Computed values

We ran revTPSS on Hf2 Ir1 Ti3 (R-3m) and found that its DOS within ~0.2 eV of E_F is 1.280 states/eV per atom.
When MgRh2NiC (P4/mmm) is calculated with DFT (LDA), the DOS within ~0.2 eV of E_F is 0.280 states/eV per atom, the G_VRH is 104.8 GPa, the E_VRH is 272.5 GPa, the elastic constant C11 is 450.5 GPa, the elastic constant C12 is 135.3 GPa and the elastic constant C13 is 126.6 GPa.
We ran r²SCAN+SOC on As1 Ga4 N3 (P3m1) and found that its DOS within ~0.2 eV of E_F is 0.086 states/eV per atom.
When Pd1 Ti4 Zn1 (Cmmm) is calculated with OFR2 (remark: doubtful: the average over energy may be far from the value at the Fermi level itself, and can even change the other way), the DOS within ~0.2 eV of E_F is 0.588 states/eV per atom.